Computed values

We ran r2SCAN+rVV10 on P42/nmc HfO<sub>2</sub> containing 3.12% uncompensated V_O per O site (clamped to the polar phase's (111) plane at 0% biaxial strain, in its own lowest orientation, Hf32O62 cell) and found that its mean bond length of O is 2.134 Å.